DFT results

Crystal; Space group; System; Functional; Remark; Result
gas-phase reaction [La(vinyl)3]2 → 2 La(vinyl)3; -; -; a collision-limit estimate on CCSD(T)//PBE0-D3(BJ); not checked against measurements; "upper-limit estimate of log10(k∞ / s⁻¹) at T = 200 °C -2.4; upper-limit estimate of log10(k∞ / s⁻¹) at T = 300 °C 1.5; upper-limit estimate of log10(k∞ / s⁻¹) at T = 400 °C 4.2"
gas-phase reaction MoCl4(PMe3)2 + H2 → MoHCl3(PMe3)2 + HCl; -; -; ωB97M-V//PBE0-D3(BJ); "not checked against measurements; oxidative addition wasn't searched"; "Δ‡H (one step, 298 K, from separated reactants) 99.4 kJ/mol; apparent Gibbs free energy barrier of the single step at 298 K and 1 bar, relative to infinitely separated reactants 136 kJ/mol; apparent Gibbs free energy barrier of the single step at 500 K and 1 bar, relative to infinitely separated reactants 161 kJ/mol; apparent Gibbs free energy barrier of the single step at 700 K and 1 bar, relative to infinitely separated reactants 187 kJ/mol"
amorphous multicomponent oxide with In, Ga and Zn cations in a mole ratio of 5:1:3; -; "O atom (bonded to 1 In, 1 Ga and 1 Zn; 3.30 Å from the defect) at an O vacancy (charge +2; the missing O was bonded to 2 In, 1 Ga and 1 Zn; nearest metals In at 2.3 Å, In at 2.3 Å, Zn at 2.5 Å, Ga at 2.9 Å and In at 3.3 Å)"; r²SCAN; "not checked against measurements; a learned potential made the glass; the structure isn't a minimum in HSE06; includes a lasting rearrangement of the glass; without the cell's charged background, about 0.2 eV higher per unit of positive charge; with the core hole its sign may differ"; "ΔEB(O 1s, initial state) with respect to the pristine-film O average -0.35 eV; initial-state O 1s core-level binding energy shift relative to the same atom in the defect-free structure -0.37 eV"
gaseous SnCl3; -; -; PBE0-D3(BJ); -; "dipole moment μ 1.97 D; E_HOMO -7.72 eV; computed HOMO-LUMO separation 2.65 eV; ZPVE 8.3 kJ/mol; S°(298 K) 348 J/(mol K); harmonic IR peak position of the most intense band 366 1/cm"
H₂S on hydroxylated wz-ZnO(10-10) (3.0 terminal OH, 3.0 bridging OH, 3.0 H₂O per nm²); -; coverage 0.75 per nm², reacted: split into SH (on Zn) and H (on O), 1 S-H bond opened; r²SCAN+rVV10; "not checked against measurements; other products may be lower"; energy of reactive adsorption from the gas phase, negative for exothermic adsorption -0.69 eV
reaction H2* → 2 H* on Al/Ni-terminated NiAl(110) precovered with 7.5 Cl per nm²; -; slab cell with a surface area of 0.94 nm²; r²SCAN+rVV10//rev-vdW-DF2; not checked against measurements; reaction energy relative to isolated adsorbed species, without coadsorbate interactions -0.49 eV
SiClN(CH₃)₂(ads) on Mo₃Si(110) with Si termination; -; -; RPBE//rev-vdW-DF2; the same calculation in rev-vdW-DF2 missed its lab check; formation energy referenced to gas-phase CH₄, NH₃, SiH₄, HCl and H₂ 0.82 eV
interstitial O in amorphous In-Ga-Zn oxide (In:Ga:Zn = 3:1:2); -; at a site where it rests at charge 0 as a peroxide ion, with O bonded to Zn at 2.16 Å, In at 2.21 Å, In at 2.40 Å, and O bonded to In at 2.12 Å, In at 2.25 Å; DD-PBE0; "a learned potential made the glass; not checked against measurements, and a related check on crystals missed; a single hole may be bound too weakly; one site in one model; includes a lasting rearrangement of the glass"; defect correlation energy U_eff -0.80 eV
reaction Al(CH3)2Cl* → Al(CH3)Cl* + CH3* on Al/Co-terminated CoAl(110) precovered with 1.9 (EtCp) per nm²; -; slab cell with a surface area of 1.6 nm²; harmonic transition-state theory on optB88-vdW//rev-vdW-DF2; "the same calculation in rev-vdW-DF2 missed its lab check on clean surfaces' barriers; the program warned about an electronic state; it may split as it lands; may be too fast, as any rise to the separated fragments isn't counted"; "log10 k_fwd (s⁻¹) at 200 °C 7.7; log10 k_fwd (s⁻¹) at 300 °C 8.4; log10 k_fwd (s⁻¹) at 400 °C 8.9"
SiH(NMe2)3 adsorbed on amorphous SiO2 with 4.1 OH per nm²; -; coverage 0.69 per nm², intact; r²SCAN+rVV10; "one small patch, and a learned potential made the glass; the surface is metastable, as it has a lower form"; "shortest H···N hydrogen-bond distance (surface O-H donor) 1.69 Å; largest-magnitude change in Si-N bond length on adsorption (signed) 0.033 Å; largest-magnitude change in C-N bond length on adsorption (signed) 0.020 Å; largest-magnitude change in Si-H bond length on adsorption (signed) -0.010 Å"
In-Ga-O in the amorphous phase (In:Ga at. ratio 1:5); -; "O atom (neighbours Ga at 1.87 Å (which has 4 O), Ga at 2.01 Å (5 O), Ga at 2.09 Å (5 O), In at 2.34 Å (6 O); 2.43 Å from the defect) at interstitial H (charge -1; as H on metal; nearest metals Ga at 1.7 Å, In at 2.3 Å, Ga at 2.5 Å, In at 2.8 Å and In at 3.1 Å)"; HSE06 ΔSCF on r²SCAN geometries; "not checked against measurements; a learned potential made the glass; usually not the lowest form at this charge; without the cell's charged background, about 0.2 eV higher per unit of positive charge"; O 1s core-level binding energy shift relative to the O average in the defect-free film -0.41 eV
(0001) face of beta-Si₃N₄ carrying 6.0 NH₂ sites and 6.0 NH sites per nm²; -; "band of the antisymmetric N-H stretch of NH2 bonded to Mo (mixed with the antisymmetric N-H stretch of NH2 bonded to Si; one mode per cell) at the reacting site after the step N-MoF5* + NH3 → N-MoF4(NH2)* + HF (earlier: MoF6 binds at N-H and loses F as HF; one surface proton had also moved), 1.5 nm² per periodic cell"; PBEsol; the product may have lower forms; d_avg of the bonds involved in the stretching mode 1.021 Å
bare (110) face of molybdenum; -; "reaction [C2H5O]* + Mo(PhEt)2 → [C2H5O]Mo(PhEt)* + PhEt (Mo(PhEt)2 = bis(ethylbenzene)molybdenum) at a full inhibitor layer of ethanol (bound by EtOH → C2H5O* + ½ H2; 5.9 per nm²), less one molecule per cell,, supercell area 1.54 nm², p_gas = 10 Pa"; transition-state theory on optB88-vdW//r²SCAN+rVV10; "not checked against measurements; from a constrained structure, not a true saddle; the reference layer relaxed to a lower form; with estimated vibrations"; decadic logarithm of the rate coefficient in s⁻¹ for reaction out of the adsorbed state at 250 °C -11.1
isolated Co adatom on Co(0001) with 0.25 ML of Zr substituted into the surface layer; -; -; RPBE; "not checked against measurements; the added element's arrangement is assumed"; "minimum activation energy for surface diffusion by hopping 0.976 eV; Ea (exchange mechanism, adatom with surface atom) 1.216 eV"
SiClF₃(ads) → SiF₃(ads) + Cl(ads) on Si-terminated tetragonal WSi₂(112); -; -; harmonic transition-state theory on optB88-vdW//rev-vdW-DF2; the same calculation in rev-vdW-DF2 missed its lab check on barriers; "log10 k_fwd (s⁻¹) at 200 °C 6.8; log10 k_fwd (s⁻¹) at 300 °C 7.7; log10 k_fwd (s⁻¹) at 400 °C 8.3; log10 kb (s⁻¹ per site, unit coverages) at 300 °C -3.3; common logarithm of the reaction probability per molecule striking the surface from the gas at 300 °C -5.2"
N occupying the oxygen site in amorphous 2:3:1 In-Ga-Zn oxide; -; at an O position whose bonds measured 1.86 and 2.06 Å to Ga and 2.20 and 2.23 Å to In before the defect was created; DD-PBE0; "a learned potential made the glass; not checked against measurements, and a related check on crystals missed; one site in one model"; "transition level (+/-) below Ec 1.64 eV; transition level (+/-) above Ev 2.20 eV"
the gas-phase reaction Si(NMe2)3(OtBu) → Si(NMe2)2(OtBu) + NMe2; -; -; a collision-limit estimate on ωB97M-V//PBE0-D3(BJ); not checked against measurements; "upper-limit estimate of log10(k∞ / s⁻¹) at T = 200 °C -26.1; upper-limit estimate of log10(k∞ / s⁻¹) at T = 300 °C -18.0; upper-limit estimate of log10(k∞ / s⁻¹) at T = 400 °C -12.2"
regular Si-Si bond with added H near the interface of SiO2 on Si(001); -; 0.2 Å into the a-SiO₂ from interface 2; r²SCAN; "one site in one model; the passivant doesn't stay bonded at the defect; the defect moves or rebonds away from this site; not checked against measurements"; "Eb(H) at constant q = 0 (vs. free H atom, Eb > 0 means bound) 1.28 eV; H binding energy with respect to the isolated atom, Fermi energy at the valence-band edge of Si (positive if binding is favourable) 1.82 eV; hydrogen binding energy referenced to the free atom for a Fermi level in the middle of the silicon band gap (positive when bound) 1.44 eV"
unimolecular decomposition of the free MoF₅Cl cation to F + MoF₄Cl⁺; -; -; ωB97M-V//ωB97X-D3(BJ); not checked against measurements; dissociation energy D_0 1.69 eV
the reaction CHNH* → HCN* + H* on Si-terminated hexagonal MoSi2(10-11); -; -; rev-vdW-DF2; this method missed its lab check; energy barrier for the surface reaction from the adsorbed initial state 1.27 eV
NbN; P-6m2, No. 187; Cu diffusion by exchange with a vacancy, occupying the Nb lattice site, associated with a missing Nb atom; optB86b-vdW on r²SCAN geometries; "not checked against measurements; activation energies built on it missed their lab check"; "migration barrier within the (001) plane 2.34 eV; upper bound on the migration barrier for three-dimensional diffusion 3.65 eV; highest saddle-point energy for solute jumps, relative to the most stable solute–vacancy pair 0.87 eV"
gas-phase reaction SbMe2(NCO) → SbMe2 + NCO; -; -; PBE0-D3(BJ); -; "Sb-N bond distance to the departing ligand in the reactant complex 2.046 Å; total WMBO to the leaving ligand 0.71; compliance-based force constant of the bond that breaks 232 N/m; q_Bader(leaving ligand) in the reactant -0.67 e; electronic dissociation energy to frozen fragments 352 kJ/mol"
clean Ge(001)-(2×1) surface, εxx = εyy = −1.5%; -; reaction BH3(g) → BH2* + H* (dissociative adsorption) at the two atoms of one dimer (bare Ge and bare Ge), in-plane supercell area 2.48 nm²; transition-state theory on HSE06-D3(BJ)//r²SCAN+rVV10; r2SCAN+rVV10 missed its lab check on barriers; "log10(k/s⁻¹) from the adsorbed state at 300 °C 12.0; log10(k/s⁻¹) from the adsorbed state at 400 °C 12.2"
bare W(110); -; "reaction Ru(cymene)(chd) → RuC16H20* + H* + H* (in which further bonds part too; Ru(cymene)(chd) = (1,3-cyclohexadiene)(p-cymene)ruthenium), 1.13 nm² cell"; RPBE//r²SCAN+rVV10; "r2SCAN+rVV10 missed its lab check on barriers; from a constrained structure, not a true saddle"; apparent activation energy relative to the separated reactants -0.09 eV